| compound | space group | system | theory | remark | magnetization M [μB/atom] |
|---|---|---|---|---|---|
| CoCuPd8 | Cmmm | at 9 GPa | GAM | - | 0.44 |
| SrVF6 | R-3m | +2% biaxial strain in the (11-20) plane | GGA-PBEsol | - | 0.12 |
| HfNbMn2 | P4/mmm | - | r2SCAN meta-GGA | - | 0.14 |
| Ca5VO6 | C2/m | - | r2SCAN+D3(BJ) | not the ground state | 0.25 |
| Y2Mn3RuSi4 | C222 | - | r2SCAN+rVV10 | - | 0.79 |
| GdAuF6 | R-3 | - | PBEsol+U | - | 0.87 |
| MnPd2Pb | Fm-3m | -1.2% biaxial strain in the (001) plane | r2SCAN meta-GGA | - | 1.12 |
| Ni4N | Pm-3m | -2.4% biaxial strain in the (001) plane, other dimensions held | DFT-LDA | - | 0.18 |